Calculated properties

Q: What does r2SCAN on r2SCAN+rVV10 geometries give for a surface W atom (bonded to 10 W, and to Cl and Mo of the adsorbate; level with the adsorbate-free surface's top heavy atom; one of 2 alike) beside intact adsorbed MoCl5 on adsorbate-free W(110) (coverage 0.88 per nm²) (remark: may be in another magnetic state; at best metastable, as a reacted form is lower)?
A: The Bader effective charge of tungsten in the ground state is 0.14 e and the atoms-in-molecules (AIM) charge on W with the core vacancy present and its charge counted is -0.45 e.